Calculated properties

We ran HSE06 on interstitial H near the interface of monoclinic HfO2(001) on amorphous SiO2 (0.5 Å into the amorphous SiO2 from interface 1, bonded to 1 O at charge +1, bonded to 2 Hf at charge -1) (remark: one site in one model; a metastable level; the H stays a proton, with its electrons on the stack's own atoms; this method missed its lab check) and found that its trap energy above the monoclinic HfO2 valence band, +1/0 transition is 5.38 eV, its E_CBM(monoclinic HfO2) − ε(+1/0) is 0.30 eV, its ε(+1/0) − E_VBM, a-SiO2 is 5.92 eV and its (+1/0) charge transition level below the CBM of amorphous SiO2 is 1.55 eV.